Computed values

| compound | system | functional | remark | min. d(Hf–O), adsorbate Hf to surface O [Å] |
|---|---|---|---|---|
| Hf(NMe2)4 adsorbed on Pt(111), with a quarter layer of O in fcc hollows (2×2) | coverage 0.94 per nm², intact | vdW-DF2 | partly dissociated, with a bond stretched by over 18%; at best metastable, as a reacted form is lower in r2SCAN+rVV10; a bond of the surface opens | 1.93 |